DFT results

Within hybrid DFT (HSE06), interstitial P in Ge4SeS3 (P-1) (an ordered alloy) is found to have a minimum P–S interatomic distance in charge state +3 of 2.10 Å, a minimum P–S interatomic distance in charge state +1 of 2.08 Å and a minimum P–S interatomic distance in charge state -1 of 2.04 Å.